Within HSE06 on r2SCAN geometries, an O atom (bonded to 1 In and 2 Zn; 3.02 Å from the defect) at an O vacancy holding one H (charge +1; as H on metal; the missing O was bonded to 1 In, 1 Ga and 2 Zn; nearest metals Zn at 1.8 Å, Zn at 2.1 Å, In at 2.5 Å, Ga at 2.9 Å and Zn at 3.4 Å) in amorphous InGaZnO_x (In/Ga/Zn molar ratio 4/2/3) (remark: such values missed their lab check; a learned potential made the glass; the sign means little, as η is near 1) is found to have an oxygen-17 quadrupolar coupling C_Q of 4.59 MHz.